First-principles data

crystal & space group & functional & remark & result \\
\hline
Ga$_3$InAu$_4$Hf$_4$ & P-43m & HSE12 & - & mean electron mass 0.33 electron masses \\
Cu$_2$BaAs$_2$ & P4/nmm & OFR2 & - & energy of formation -0.59 eV per atom \\
HgZn3S2Se2 & Pmm2 & PET-OMat-S (machine-learned potential) & without LO-TO splitting & top optical phonon 289 cm⁻¹ \\
Zr$_2$HfB$_6$ & P6/mmm & OFR2 & - & energy of formation -1.04 eV per atom \\